Within finite-field PBEsol, those unreacted O-H bonds that were held in place (3 per cell) around the step O-SiMe3* + HfCl4 → O-HfCl3* + SiMe3Cl (earlier: SiMe3(NMe2) binds at O-H and loses NMe2 as HNMe2) on SiO<sub>2</sub>(101) (α-cristobalite, 4.9 single silanols/nm²) (1.6 nm² cell) (remark: not checked against measurements; the product may have lower forms; each bond is taken as a local mode) is found to have a total IR absorption intensity of these bonds' stretches in the step's product state (E-field along the surface normal) of 30 km/mol.
Within r²SCAN, the point defect N<sub>i</sub> in ordered Hf<sub>0.5</sub>Zr<sub>0.5</sub>O<sub>2</sub> (Pc, no. 7) (net spin 0 μB at charge +1 and 1 μB at charge 0) (remark: such values missed their lab check) is found to have a lattice relaxation energy in charge state +1, starting from the relaxed structure of charge state 0 of 1.36 eV.